First-principles data

Task: estimate the r2SCAN ΔSCF on HSE06 geometries result for a Si atom (bonded to 4 O at 1.53 to 1.69 Å; 1.5 Å from the defect's centre; 8.0 Å into the amorphous SiO2 from the other interface) at an O dangling bond (backed by one Si) (charge -1; 7.5 Å into the amorphous SiO2 from the interface) in a stack of SiO2 on Si(001) (model 4) (remark: atoms' shifts narrowly missed their lab check; one small model of the interface; the frozen core made Si's shifts 12% too large in test molecules).
Answer: Si 2p CLS vs. the same atom with the defect absent -2.82 eV